| compound | symmetry | method | result |
|---|---|---|---|
| LaOs4As12 | Im-3 | DFT-r2SCAN | interband ε2 (0.5 eV) 9.8; interband ε2 (0.75 eV) 2.9; interband ε2 (1 eV) 4.2; interband ε2 (1.25 eV) 3.6; interband ε2 (1.5 eV) 3.2; interband ε2 (2 eV) 13 |
| CuLuAs2 | P4/nmm | DFT-r2SCAN | interband ε2 (0.5 eV) 28; interband ε2 (0.75 eV) 20; interband ε2 (1 eV) 13; interband ε2 (1.25 eV) 11; interband ε2 (1.5 eV) 11; interband ε2 (2 eV) 13 |
| BiPd6Ca2Sb | C2/m | DFT-r2SCAN | interband ε2 (0.5 eV) 39; interband ε2 (0.75 eV) 30; interband ε2 (1 eV) 32; interband ε2 (1.25 eV) 31; interband ε2 (1.5 eV) 29; interband ε2 (2 eV) 17 |
| Al3NiSc | P2_1/m | DFT-r2SCAN | interband ε2 (0.5 eV) 56; interband ε2 (0.75 eV) 35; interband ε2 (1 eV) 24; interband ε2 (1.25 eV) 22; interband ε2 (1.5 eV) 24; interband ε2 (2 eV) 20 |
| ZrTa2Ir2Ga2 | R-3m | DFT-r2SCAN | interband ε2 (0.5 eV) 36; interband ε2 (0.75 eV) 42; interband ε2 (1 eV) 24; interband ε2 (1.25 eV) 32; interband ε2 (1.5 eV) 22; interband ε2 (2 eV) 16 |
| TaVMn2 | P4/mmm | DFT-r2SCAN | interband ε2 (3 eV) 34; interband ε2 (5 eV) 15 |
| MgAu2Sb | P4/mmm | DFT-r2SCAN | interband ε2 (3 eV) 20; interband ε2 (5 eV) 5.2 |
| rock-salt europium selenide | Fm-3m | r²SCAN+rVV10 | interband ε2 (0.5 eV) 12; interband ε2 (0.75 eV) 11; interband ε2 (1 eV) 6.8; interband ε2 (1.25 eV) 4.8; interband ε2 (1.5 eV) 3.7; interband ε2 (2 eV) 2.1 |